DFT results

- ZrNbMo2S8 in P-6m2, No. 187: GFN1-xTB (tight binding) (remark: doubtful: it relaxed to a cell whose proportions differ from the given one's by over 8%) near-Fermi-level density of states (DOS, window half-width ≈ 0.4 eV) 0.365 states/eV per atom